DFT results

1. pristine Ru(0001) compared to a-HfO₂ with a surface OH density of 6.7 per nm², initial uptake of tetrakis(tert-butoxo)hafnium after the inhibitor acetylacetone (enol) (100 Pa; a layer with a one-molecule gap in each cell wherever it stays), P_prec = 10 Pa: transition-state theory on r²SCAN+rVV10 (no better than guessing on published processes) (remark: this method missed its lab check on sticking probabilities; first steps on ideal surfaces, not a film's selectivity; one patch of a glass that a learned potential made; the limits are for a further step that takes 1 s or no time; this approach missed its lab check on selectivity; uptake on HfO2 is rough; uptake on Ru(0001) may be too high) lower limit of log10 r_uptake(Ru(0001)) − log10 r_uptake(HfO₂) at 150 °C 21.3, upper limit of the common logarithm of the uptake rate on Ru(0001) divided by that on HfO₂, 150 °C 22.5